- AgLi2Sb (No. 225): HSE06 net magnetization 0.00 μB per atom
- BCu2GaSe4 (No. 82): HSE06 net magnetization 0.00 μB per atom